First-principles data

PtZrS₃Te in P3m1, no. 156, point defect Va_Te⁰, 24-atom cell | HSE06 | calculated max. energy gap near E_F: 0.272 eV | calculated E_LUMO − E_HOMO: 0.272 eV
Zn₂OS in I-42d, no. 122 | HSE06 | calculated max. energy gap near E_F: 2.484 eV | calculated E_LUMO − E_HOMO: 2.484 eV; vs measured: ZnO0.5S0.5 (alloy): band gap 2.6 eV (film)
MgCa₂O₃ in P-3m1, no. 164 | rVV10 | calculated max. energy gap near E_F: 3.967 eV | calculated E_LUMO − E_HOMO: 3.967 eV
Zn₂BeMgTe₄ in P3m1, no. 156 | HSE06 | calculated max. energy gap near E_F: 2.626 eV | calculated E_LUMO − E_HOMO: 2.626 eV
chalcopyrite AgAlS2 in I-42d, Bi substituting for S, 1 in 16 | DD-RSH-CAM (remark: doubtful) | calculated max. energy gap near E_F: 1.384 eV; vs measured: undoped AgAlS2 (chalcopyrite, I-42d): band gap 3.13 eV
InRbCs₂I₄ in P2/m, no. 10, point defect Hg_In, 1 in 4 | HISS | calculated max. energy gap near E_F: 2.186 eV | calculated E_LUMO − E_HOMO: 1.068 eV | total spin moment m_s of the cell: 1 Bohr magnetons | maximum local spin moment: 0.513 Bohr magnetons
CrSi2 in Fddd | HSE06 | calculated max. energy gap near E_F: 0.709 eV | calculated E_LUMO − E_HOMO: 0.709 eV; vs measured: CrSi2 (phase not stated): band gap 0.3 eV (single crystal, thermal gap from resistivity slope, high-temperature resistivity)
K₂GeSe₃ in P-1, no. 2 | HSE06 | calculated max. energy gap near E_F: 2.781 eV | calculated E_LUMO − E_HOMO: 2.781 eV